Calculated properties

Compound	Space group	Case	Theory	Remark	Result
orthorhombic Pd5AuBi4	Immm, #71	under +2.25% shear between [010] and [001]	r2SCAN-L	-	density of states within about 0.2 eV of the Fermi level 0.466 states/eV per atom
orthorhombic MgAl2Se4	Ima2, #46	atomic ordering with Ima2 symmetry	B1WC	doubtful: it includes the strain energy of another functional's geometry	energy relative to the P-42m order 30.02 meV/atom
orthorhombic LiZn2ScO4	Ama2, #40	-	MACE-MPA-0 (machine-learned potential)	-	shear modulus (Hill average) 40.82 GPa; Young's modulus (Hill average) 108.5 GPa; highest zone-centre vibration of the computed cell 607.4 cm⁻¹; energy relative to the I-42m order 6.514 meV/atom; Poisson's ratio (Hill average) 0.330; longitudinal speed of sound in a polycrystal 6.254 km/s
tetragonal La2ZnSi	P4/mmm, #123	-	SevenNet-0 (machine-learned potential)	-	volume 26 Å³/atom
Nb5Cr2	R-3m	-	PET-OMat-S (machine-learned potential)	-	shear modulus (Hill average) 25.15 GPa; Young's modulus (Hill average) 72.13 GPa; elastic constant C11 214.1 GPa; elastic constant C12 161.7 GPa; elastic constant C13 167.4 GPa; elastic constant C33 214.6 GPa
Au2CuBi	P4/mmm	-	PET-MAD-S 1.6 (machine-learned potential)	-	elastic constant C44 23.11 GPa; Poisson's ratio (Hill average) 0.417; longitudinal speed of sound in a polycrystal 3.057 km/s; transverse speed of sound in a polycrystal 1.155 km/s; elastic Debye temperature 145.7 K
orthorhombic MgGa2SnN4	Pmm2, #25	uniaxial [010] strain of -3.6%	r²SCAN	-	volume 12 Å³/atom
trigonal NaLiZnSe2	P3m1, #156	-	SevenNet-0+D3(BJ) (machine-learned potential)	-	shear modulus (Hill average) 17.37 GPa; Young's modulus (Hill average) 44.83 GPa; elastic constant C11 68.05 GPa; elastic constant C12 30.49 GPa; elastic constant C13 21.41 GPa; elastic constant C33 46.88 GPa
orthorhombic Ca2Ga2O5	Ima2, #46	uniaxial [010] strain of +2.4%	r²SCAN	-	onset of strong absorption (10 per μm) 4.860 eV; reflectance at 589 nm 10.19 %; refractive index at 589 nm 1.938; extinction coefficient at 589 nm 0.000; refractive index at 193 nm 2.351; extinction coefficient at 193 nm 0.435
rhombohedral Ta3Co3Al2	R32, #155	-	MACE-MPA-0 (machine-learned potential)	-	elastic constant C44 44.79 GPa; Poisson's ratio (Hill average) 0.403; longitudinal speed of sound in a polycrystal 4.870 km/s; transverse speed of sound in a polycrystal 1.964 km/s; elastic Debye temperature 271.3 K
monoclinic Ag2Cu3Al5	Cm, #8	biaxially strained by -2.4% in the (100) plane, cell otherwise fixed	LDA	-	calculated band gap 0.0 eV
orthorhombic MnB4	Pnnm, #58	uniaxially strained by +2.25% along [100], zero transverse strain	PBEsol+DMFT	-	largest lasting moment of a d shell in the paramagnet 0.428 μB; largest instantaneous moment of a d shell 1.800 μB; mass enhancement of the quasiparticles 1.748